Task: estimate the r²SCAN result for HfTi2N (Cmc21).
Answer: volume 15 Å³/atom

Q: What does BEEF-vdW give for orthorhombic Pd2PtCu5 (Cmmm)?
A: The density of states within about 0.2 eV of the Fermi level is 0.460 states/eV per atom.

Q: What does HSE give for trigonal CaTiN2 (P3m1)?
A: The calculated band gap is 2.6 eV.

Task: estimate the HSE result for tetragonal TaAg6Sb (P4/mmm) (remark: doubtful: it relaxed to a cell whose proportions differ from the given one's by over 8%).
Answer: energy of formation 0.3 eV/atom